* Cl₁₂Mn₃W₂ (space group Cm, No. 8): r2SCAN+U+rVV10 theoretical min. direct gap 3.65 eV
* Al₂Br₅TeTl (space group Pm, No. 6): HSEsol theoretical min. direct gap 3.94 eV, theoretical band gap with SOC 3.53 eV, calculated density 4.16 g/cm3, formation energy ΔE_cp relative to the most competing phases 27 meV per atom
* As₂Te₃ (arsenic tritelluride) (space group Cm, No. 8): r2SCAN+rVV10 theoretical min. direct gap 0.44 eV [measured: As2Te3 (monoclinic, C2/m): band gap = 1.0 eV (0 K)]
* CuScSe₂ (space group P3m1, No. 156): HSEsol theoretical min. direct gap 2.24 eV, calculated density 5.40 g/cm3, formation energy ΔE_cp relative to the most competing phases 12 meV per atom [measured: CuScSe2 (trigonal, P-3): density = 5.39 g/cm³ (X-ray)]
* CrF₆FeLi (space group Cmmm, No. 65): r2SCAN+U theoretical min. direct gap 2.03 eV
* Bi₂Cs₂NaY (space group P4̄m2, No. 115): HSE06 theoretical min. direct gap 1.57 eV
* Ba₂Be₃O₄Te (space group P6₃/mmc, No. 194): PBE theoretical min. direct gap 2.68 eV
* AuBiS₂ (space group C2/m, No. 12): rev-vdW-DF2 theoretical min. direct gap 0.64 eV